According to r²SCAN, hexagonal SrAuSi [P63/mmc] has a magnitude of the spin polarisation of the Fermi-level density of states of 41 %.

At the r²SCAN level, tetragonal LaCoGe [P4/nmm] shows a magnitude of the spin polarisation of the Fermi-level density of states of 0.0 %.

At the r²SCAN level, orthorhombic MnCoGe [Pnma] shows a magnitude of the spin polarisation of the Fermi-level density of states of 85 %.